Task: estimate the HSE06-D3(BJ)//r2SCAN+rVV10 result for the etch step (*Si)(*SiH)2SiH + HBr(g) → (*Si)(*SiH)2SiBr + H2(g) (HBr replacing H) on H-Si(110) surface with each top Si atom singly terminated (simulation box with 1.25 nm² in-plane area) (remark: its k-points omit Γ, so the gap may be too wide).
Answer: lowest unoccupied level of the slab (after the step, with any gaseous product gone, relative to vacuum) -3.20 eV

Q: What does HSE06-D3(BJ)//r2SCAN+rVV10 give for the etch step (*Ge)(*GeH)2GeH + H2O(g) → (*Ge)(*GeH)2Ge(OH) + H2(g) (H2O replacing H) on H-Ge(110) surface with each top Ge atom singly terminated (simulation box with 1.36 nm² in-plane area) (remark: its k-points omit Γ, so the gap may be too wide)?
A: The lowest unoccupied level of the slab (after the step, with any gaseous product gone, relative to vacuum) is -2.84 eV.

Q: What does HSE06-D3(BJ)//r2SCAN+rVV10 give for the reaction O-SiHCl2* + NH2 → O-SiCl2* + NH3 (hydrogen abstraction by a radical; following O-H* + SiHCl3 → O-SiHCl2* + HCl; the grafted Si is bonded to one O of the surface) on α-cristobalite SiO2(101) with 4.9 single silanols per nm² (1.63 nm² cell)?
A: The lowest unoccupied level of the slab (after the step, with any gaseous product gone, relative to vacuum) is -3.69 eV.